Within DFT-r2SCAN, an O atom (bonded to 1 In and 3 Zn; 2.70 Å from the defect) at an O vacancy holding one H (charge +1; as H on metal; the missing O was bonded to 2 In, 1 Ga and 1 Zn; nearest metals Ga at 1.8 Å, In at 2.2 Å, In at 2.3 Å, Zn at 2.4 Å and In at 3.6 Å) in non-crystalline InGaZnO4 formed by cooling at 270 kelvin per picosecond (remark: such values missed their lab check; a learned potential made the glass) is found to have a quadrupole coupling C_Q of ¹⁷O of 3.05 MHz and a field-gradient asymmetry η of 0.37.